tetragonal InAlO3 (space group I4/mcm) by GW (G0W0@PBE) => calculated band gap 1.9 eV
cubic tungsten trioxide, -0.8% equibiaxial strain in (111) by PET-OMAD-S (machine-learned potential) => energy relative to the unstrained cell 1.616 meV/atom, mean in-plane stress, positive in tension -2.341 GPa
orthorhombic MoAs (molybdenum monoarsenide) (space group Pnma), same cell size and shape as FeAs by PBEsol => density of states within about 0.2 eV of the Fermi level 0.422 states/eV per atom
FePt3 (space group P4/mmm) by AM05 => density of states within about 0.4 eV of the Fermi level 0.952 states/eV per atom, largest spin moment on one atom 3.216 μB [experiment: FePt3 (Pm-3m): ordered moment 3.3 μB (for Fe)]
orthorhombic W2GeSiTe8 (space group Pmmm) by PBE => volume 29 Å³/atom
hexagonal CoAgRu2 (space group P6/mmm) by MACE-MPA-0 (machine-learned potential) => lowest optical phonon at the zone centre (negative if imaginary) -150.8 cm⁻¹
monoclinic La2Co2AlB2 (space group C2/c) by PBE => lattice constant a 15.89 Å, lattice constant b 6.288 Å, lattice constant c 9.514 Å, β of the conventional cell 107.1 °
monoclinic MnBi2SnO6 (space group Cm) by r2SCAN => magnetic moment 0.5 μB/atom